Computed values

Ti adatom on freestanding perfect graphene, biaxially stretched by 2% was studied in rev-vdW-DF2 on r2SCAN+rVV10 geometries (remark: not checked against measurements; assumes that the spin changes freely), where its barrier to pass through the sheet from where it lands equals 6.14 eV.
one Au atom on freestanding graphene with a single C vacancy surrounded by 3 substitutional N atoms in place of its rim atoms was studied in rev-vdW-DF2 on r2SCAN+rVV10 geometries (remark: not checked against measurements), where its barrier to pass through the sheet from where it lands equals 3.40 eV.
Within HSE06+rVV10 on r2SCAN+rVV10 geometries, one In atom on a free-standing 1H-WSe2 sheet with a WSe3 vacancy complex cut from the top side, three Se neighbours of the missing W being absent (remark: not checked against measurements; leaving the opening costs more) is found to have a barrier to pass through the sheet from where it lands (from above) of 0.39 eV, a barrier to pass through the sheet from where it lands (from below) of 0.29 eV and a barrier to pass through the sheet from its deepest site of 0.57 eV.
one Ca atom on free-standing monolayer h-BN with a V_B + 3 O complex (single B vacancy, 3 rim atoms replaced by O) was studied in r2SCAN+rVV10 (remark: not checked against measurements), where its barrier to pass through the sheet from where it lands equals 2.68 eV.
Within r2SCAN+rVV10, single Al atom on unsupported 1H-phase WS2 monolayer with one W atom removed (remark: not checked against measurements; the atom falls into the opening, which then holds it; leaving the opening costs more) is found to have a barrier to pass through the sheet from where it lands of 0.00 eV.
one Ni atom on a free-standing pristine HfS2 monolayer with the octahedral 1T structure was studied in rev-vdW-DF2 on r2SCAN+rVV10 geometries (remark: not checked against measurements), where its barrier to pass through the sheet from where it lands equals 2.37 eV.
Within HSE06+rVV10 on r2SCAN+rVV10 geometries, one Li atom on free-standing pristine monolayer h-BN, at 2% biaxial tension (remark: not checked against measurements) is found to have a barrier to pass through the sheet from where it lands of 6.05 eV.
Within RPBE on r2SCAN+rVV10 geometries, one Ir atom on free-standing monolayer 1H-MoTe2 with one Te vacancy in the upper face (remark: not checked against measurements) is found to have a barrier to pass through the sheet from where it lands (from above) of 2.93 eV and a barrier to pass through the sheet from where it lands (from below) of 0.10 eV.
Within HSE06+rVV10 on r2SCAN+rVV10 geometries, one Y atom on a free-standing pristine PtS2 monolayer with the octahedral 1T structure (remark: not checked against measurements; a trap on the path costs more to leave) is found to have a barrier to pass through the sheet from where it lands of 1.84 eV.
Within HSE06+rVV10 on r2SCAN+rVV10 geometries, single Zr atom on freestanding 1T-SnS2 monolayer with one S vacancy in the top S layer (remark: not checked against measurements; may not be converged; a trap on the path costs more to leave; from below, a trap on the path costs more to leave; the highest hop lies on one face, not in the crossing) is found to have a barrier to pass through the sheet from where it lands (from above) of 0.66 eV and a barrier to pass through the sheet from where it lands (from below) of 1.35 eV.
one Mo atom on free-standing pristine monolayer 1T-SnS2 was studied in RPBE on r2SCAN+rVV10 geometries (remark: not checked against measurements; a trap on the path costs more to leave; assumes that the spin changes freely), where its barrier to pass through the sheet from where it lands equals 1.13 eV.
Within r2SCAN+rVV10, single Ru atom on freestanding 1T-TiS2 monolayer with one S vacancy in the top S layer (remark: not checked against measurements) is found to have a barrier to pass through the sheet from where it lands (from above) of 1.16 eV and a barrier to pass through the sheet from where it lands (from below) of 1.56 eV.
one Co atom on free-standing graphene with a single C vacancy, at 2% biaxial tension was studied in RPBE on r2SCAN+rVV10 geometries (remark: not checked against measurements; leaving the opening costs more), where its barrier to pass through the sheet from where it lands equals 2.14 eV.
one Ru atom on free-standing monolayer 1H-MoS2 with two neighbouring empty S columns was studied in HSE06+rVV10 on r2SCAN+rVV10 geometries (remark: not checked against measurements; assumes that the spin changes freely; leaving the opening costs more), where its barrier to pass through the sheet from where it lands equals 1.35 eV.
Within HSE06-D3(BJ) on r2SCAN+rVV10 geometries, unsupported single-layer h-BN containing one B monovacancy (V_B) with a single Cl atom on it (remark: r2SCAN+rVV10 missed the one such barrier measured; partly strain, at r2SCAN+rVV10's lattice constant) is found to have a barrier to pass through the sheet from where it lands of 2.34 eV, an energy relative to the free atom (at the transition state for passing through) of -0.17 eV, an energy relative to ½ Cl2 (at the transition state for passing through) of 1.14 eV and an energy relative to an adatom on the pristine sheet (at the transition state for passing through) of 0.33 eV.
single V atom on free-standing monolayer 1H-MoS2 with one S of the top layer substituted by O was studied in HSE06+rVV10 on r2SCAN+rVV10 geometries (remark: not checked against measurements; assumes that the spin changes freely), where its barrier to pass through the sheet from where it lands (from above) equals 2.67 eV and its barrier to pass through the sheet from where it lands (from below) equals 2.19 eV.